Calculated properties

crystal, space group, functional, "ε″ (interband, 3 eV)", "ε″ (interband, 5 eV)"
MgPdAs, P4/nmm, r2SCAN, 13, 8.2